First-principles data

Task: estimate the MACE-MPA-0 (machine-learned potential) result for the ClLiNY (11-20) surface in #160 (3.5 Å thin film).
Answer: surface energy σ 0.88 J/m2

Task: estimate the GGA-PBE result for NbSi4TaTi2 in #47.
Answer: N(E) within ~0.4 eV of E_F 0.560 states/eV per atom

Task: estimate the GGA-PBEsol result for Hf5ZrN8 in I-4.
Answer: electron effective mass 0.56 mₑ

Task: estimate the rigid-ion Morse (force field) result for ordered Ge0.5Si0.5O2 in #65.
Answer: atomic volume 8.9 A^3/atom

Task: estimate the GGA-PBEsol result for the ordered Cs0.5K0.5Br (11-20) surface in #164 (7.1 Å thin film).
Answer: surface energy σ 0.19 J/m2

Q: What does GGA-PBE give for a two-dimensional structure of BiBrI5Sb?
A: The enthalpy of formation is -0.61 eV/atom.

Q: What does GW (G₀W₀@PBE) give for Cl6HfKRb in #216?
A: The calculated band-gap energy is 6.96 eV.

Q: What does DFT-LDA give for an Y_Sc× center in In2N4ScY in #123 (32-atom supercell)?
A: The N(E) within ~0.4 eV of E_F is 0.027 states/eV per atom.

Task: estimate the HSE06@PBE result for ordered In0.25Al0.75As in #121.
Answer: calculated band-gap energy 2.10 eV

Task: estimate the DFT-LDA result for a Se_S× center in Pt3S2Se4 in #12 (27-atom supercell) (remark: doubtful).
Answer: N(E) within ~0.4 eV of E_F 0.243 states/eV per atom

Q: What does r²SCAN give for the ordered Ge0.25Si0.75 (110) surface in #31 (10.4 Å thick hydrogen-passivated film) (remark: doubtful: it includes the strain energy of another functional's geometry)?
A: The surface energy γ relative to the bulk crystal and gas-phase H2 is 0.294 J/m2.

Task: estimate the GGA-PBE result for BiNiPdSb in #156.
Answer: atomic volume 20.5 A^3/atom

Q: What does GGA-PBEsol give for a N_C center (site 8 of 8) in C4Si in #160 (1 of 32 replaced) (remark: doubtful)?
A: The net spin magnetic moment per cell is 0.050 Bohr magnetons and the maximum atom-resolved spin moment is 0.003 Bohr magnetons.

Q: What does GGA-PBE give for the (110) surface of TaCoSb in F-43m (4.2 Å film)?
A: The average nearest-neighbor distance is 2.425 Å, the slab thickness d between the centres of the outermost atoms is 2.654 Å and the closest atom–atom distance is 2.332 Å.

Q: What does optB88-vdW give for the (10-10) surface of CoNi in R-3m (4.2 Å film)?
A: The surface energy σ is 2.88 J/m2.

Task: estimate the r²SCAN result for HfTiO4 in P2/c.
Answer: atomic volume 12.7 A^3/atom

Task: estimate the HSE03 result for the Mg2Sb2Yb (0001) surface in #164 (22.2 Å thin film) (remark: 4f levels left out).
Answer: calculated smallest valence-to-conduction band gap at the same k-point 2.216 eV

Q: What does HSE06@PBE give for a two-dimensional structure of Hf2S3Se3Zr in #8 (1L)?
A: The calculated smallest valence-to-conduction band gap at the same k-point is 1.707 eV.

Q: What does EAM (force field) give for the AlCuNi (010) surface in #8 (6.8 Å thin film)?
A: The surface energy σ is 1.58 J/m2.

Q: What does GGA-PBEsol give for the (110) surface of Ni3Cu2 in I4/mmm (7.0 Å film)?
A: The total magnetic moment per atom is 0.29 μB/atom.

Q: What does r²SCAN give for a Si_As center (site 1 of 3) in AlAs3Ga3Sb in #25 (1 of 12 replaced)?
A: The energy of substitution is 1.66 eV.

Task: estimate the revPBE result for the BiNaO2 (001) surface in #15 (7.2 Å thin film).
Answer: ionization potential 4.06 eV

Q: What does GGA-PBEsol give for Ca2ClSb in #156?
A: The static dielectric constant ε_0 is 11.0.

Q: What does GGA-PBEsol give for the O3ZnZr (11-20) surface in #161 (10.6 Å thin film)?
A: The average nearest-neighbor distance is 1.969 Å, the slab thickness d between the centres of the outermost atoms is 10.06 Å and the closest atom–atom distance is 1.833 Å.